compound & symmetry & system & method & remark & result & measured \\
\hline
(11-20)-oriented Ga2AlAs3 surface & P3m1, trigonal & 8.1 Å slab & PBE+D3(BJ) & doubtful: it includes the strain energy of another functional's geometry & surface energy σ 0.83 J/m² & - \\
MoP & P3m1, trigonal & phosphorus-site tellurium, substituted fraction x = 1/18 & r2SCAN & doubtful & energy of substitution 3.14 eV & - \\
BaFe2PAs & I4mm & - & r2SCAN & - & theoretical E_g 0.00 eV & - \\
SrSnO3 & Imma, orthorhombic & neutral strontium monovacancy, 30-atom supercell & PBEsol & - & net spin magnetic moment per cell 1.928 μ_B; maximum site-projected spin moment 0.171 μ_B & - \\
In2Al2BAs5 & P1, triclinic & neutral antisite arsenic on the aluminum sublattice (site 2 of 2), 30-atom supercell & HSE06@PBE & - & theoretical largest spacing between adjacent energy levels near the Fermi level 0.513 eV; theoretical energy gap between occupied and unoccupied states 0.513 eV & - \\
bromellite (BeO) & - & (10-10) surface, 4.7 Å slab & PBEsol & - & theoretical E_g 5.47 eV & bulk BeO (wurtzite, P63mc): band gap 10.63 eV (77 K, direct) \\
(010)-oriented NiCuAl surface & Cm, monoclinic & 4.1 Å slab & PBE & - & avg. NN distance r_NN 2.445 Å; slab thickness between the outermost nuclei 2.953 Å; minimum interatomic distance 2.320 Å & - \\
YLuSi2O7 & C2, monoclinic & neutral silicon monovacancy, 33-atom simulation cell, with respect to the elemental phases & r2SCAN & doubtful: it includes the strain energy of another functional's geometry & ΔE_f 16.06 eV & - \\